DFT results

the gas-phase reaction SrH2 → SrH + H
functional: ωB97M-V//PBE0-D3(BJ)
remark: not checked against measurements
bond strength as the dissociation enthalpy at T = 298 K: 247.5 kJ mol⁻¹
Gibbs energy change on reaction at 298 K and 1 bar: 220 kJ mol⁻¹
Gibbs energy change on reaction at 500 K and 1 bar: 200 kJ mol⁻¹
Gibbs energy change on reaction at 700 K and 1 bar: 181 kJ mol⁻¹

clean Si0.75Ge0.25(001)-2×1, band of the symmetric stretch of H bonded to two Si (one mode per cell) at the reacting site after the step Si2H6(g) → Si2H5* + H* (at the two atoms of one dimer (bare Si and bare Si)), cell covering 2.4 square nanometres
functional: DFT-PBEsol
remark: not checked against measurements; the product may have lower forms
IR intensity per cell with the field normal to the surface: 13 km/mol

gas-phase reaction PMe2(NEt2) → PMe2 + NEt2
functional: ωB97M(2)//PBE0-D3(BJ)
remark: not checked against measurements
bond strength as the dissociation enthalpy at T = 298 K: 294.8 kJ mol⁻¹

SrMg (#221), structure optimized with r2SCAN
functional: LAK + Boltzmann transport with a constant mean free path
remark: the same calculation in r2SCAN missed its lab check
Hall carrier concentration n$_H$ at 295 K (from the magnitude of the mean R$_H$): 6.36 ×10²² cm⁻³
μ$_H$/λ at 295 K (mean free path λ in nm): 0.706 cm²/Vs

*Ta(NH)Br$_3$ + *H → *Ta(NH)Br$_2$ + *HBr step over N-terminated ε-phase TaN(10$\bar{1}$1)
functional: harmonic transition-state theory on optB88-vdW//rev-vdW-DF2
remark: the same calculation in rev-vdW-DF2 missed its lab check on barriers; the path may rise further; only an estimate, as no saddle converged
log10 of the forward rate constant in s⁻¹ at 200 °C, per site at unit coverages: -31.3
log10 of the forward rate constant in s⁻¹ at 300 °C, per site at unit coverages: -23.1
log10 of the forward rate constant in s⁻¹ at 400 °C, per site at unit coverages: -17.2
log10 of the reverse reaction rate per site in s⁻¹ at unit coverages and 300 °C: -10.1

bare α-Al$_2$O$_3$ (0001) substrate, Cl atom (bonded to Ti, and to Al of the surface; Cl-Ti 2.47 Å, Cl-surface Al 2.27 Å) of intact adsorbed TiCl4, at a coverage of 0.73/nm²
functional: r2SCAN ΔSCF on r2SCAN+rVV10 geometries
remark: not checked against measurements; partly dissociated, with a bond stretched by over 18%
ΔBE(Cl 2p3/2) vs. Cl bonded to Ti in TiCl$_4$(g): -1.20 eV
ΔBE_initial(Cl 2p3/2) vs. Cl bonded to Ti in TiCl$_4$(g): -0.41 eV
Cl 2p3/2 BE shift due to final-state effects, referenced to Cl bound to Ti in TiCl$_4$ vapor: -0.79 eV

gaseous [Ti(NHMe)4]2
functional: PBE0-D3(BJ)
permanent dipole moment: 1.42 D
orbital energy of the HOMO: -5.86 eV
calculated ΔE$_{HOMO}$-LUMO: 4.69 eV
zero-point vibrational correction: 1141.0 kJ mol⁻¹
standard entropy S° at 298 K: 776 J/(mol K)
calculated harmonic wavenumber of the strongest IR absorption band: 2977 cm⁻¹

CoSi$_2$-on-CoSi$_2$(111) thermal ALD (Si termination, (TMEDA)CoCl$_2$ first, Si$_2$H$_6$ second), doses: 10 Pa for 2 s then 100 Pa for 10 s, with 5 s purges, tmeda: tetramethylethylenediamine
functional: a mean-field microkinetic model on r2SCAN+rVV10//rev-vdW-DF2 (worse than guessing on published processes)
remark: this model missed its lab check; growth from the precursor alone may be false; the precursor already loosens a ligand as it lands; the model has no sink for the precursor's carbon, so any that stays limits growth; some by-products' volatility is assumed; saturation is unsure, as dense layers rebuild the surface; self-limited growth
net Co GPC at 200 °C: 0.38 atoms/nm²
net Si GPC at 200 °C: 0.77 atoms/nm²
net Co GPC at 300 °C: 4.2 atoms/nm²
net Si GPC at 300 °C: 8.3 atoms/nm²

reaction BH$_2$Br(g) → BH$_2$(g) + Br(g)
functional: CCSD(T)//ωB97X-D3(BJ)
remark: not checked against measurements
bond dissociation energy at 0 K: 4.52 eV

GeAsSe (Pnna), Cl on Se's site, with the pure elements as reservoirs
functional: r2SCAN+rVV10 with HSE06 band edges
remark: not checked against measurements
defect formation energy E^f for a mid-gap Fermi level: 0.06 eV
ground-state defect charge for E$_F$ − E$_V$ = E$_g$/2: 1 e

HfO$_2$($\bar{1}$11) (monoclinic, hydroxylated, 2.3 terminal OH nm⁻² + 2.3 bridging OH nm⁻²), surface Hf atom (bonded to 6 O, and to N of the adsorbate; 1.8 Å below the adsorbate-free surface's top heavy atom) beside the adsorbed product of the step O-Hf(NMe2)3* → O-HfH(NMe2)2* + MeN=CH2 (earlier: Hf(NMe2)4 binds at O-H and loses NMe2 as HNMe2), at a coverage of 0.76/nm²
functional: r2SCAN on r2SCAN+rVV10 geometries
remark: the product may have lower forms
ground-state Bader charge of Hf: 2.64 e
Bader charge on core-ionised Hf, counting the hole's positive charge: 2.76 e

wurtzite Al$_{0.67}$Sc$_{0.33}$N with 8.33% B on the cation sublattice, (0001) film, equibiaxial strain 0%, one SQS realization, cell contents Al$_{28}$Sc$_{16}$B$_4$N$_{48}$
functional: r2SCAN+rVV10
average effective coordination number of Al: 4.0
average bond distance of Al to its bonded neighbors: 1.901 angstrom
average effective coordination number of Sc: 4.1
average bond distance of Sc to its bonded neighbors: 2.088 angstrom
average effective coordination number of B: 2.9
average bond distance of B to its bonded neighbors: 1.508 angstrom

amorphous-phase In$_2$O$_3$, In atom (neighbours O at 2.09, 2.11, 2.18, 2.26 and 2.47 Å; H at 1.83 Å; nearest metal In at 3.09 Å; 1.83 Å from the defect) at an O vacancy holding two H (charge 0; as two H on metals; the missing O was bonded to 4 In; nearest metals In at 1.8 Å, In at 2.4 Å, In at 2.5 Å, In at 3.1 Å and In at 3.7 Å)
functional: DFT (r2SCAN)
remark: such values missed their lab check, which had only other elements; a learned potential made the glass
¹¹⁵In quadrupolar coupling constant C_Q: 268 MHz
η (EFG): 0.81

reaction GeHI$_3$(g) + e⁻ → GeI$_3$⁺(g) + H⁻(g) + e⁻
functional: B2GP-PLYP-D3(BJ)//ωB97X-D3(BJ)
remark: not checked against measurements
thermochemical threshold E$_{th}$(0 K): 9.88 eV

ZnInGaO$_4$ (#160), Hf atom occupying an In lattice site (HfIn), ordered structure, charge state +1, phonon-carrier scattering neglected, directionally averaged
functional: r2SCAN + T-matrix and Boltzmann transport
remark: this method missed its lab check on dopants that give free carriers; the defect's scattering is probably a little low; the real, disordered material conducts heat much less well
defect density threshold for 10% suppression of κ$_{ph}$ at room temperature: 7.4e+19 per cm³

a-InGaZnO (In:Ga:Zn = 2:1:3), Zn atom (bonded to 4 O; 3.54 Å from the defect) at an O vacancy (charge +2; the missing O was bonded to 1 In, 1 Ga and 2 Zn; nearest metals Zn at 2.1 Å, Zn at 2.1 Å, In at 2.4 Å, Ga at 2.6 Å and In at 3.0 Å)
functional: DFT (r2SCAN)
remark: such values missed their lab check; a learned potential made the glass
⁶⁷Zn C_Q: -6.3 MHz
η (EFG): 0.52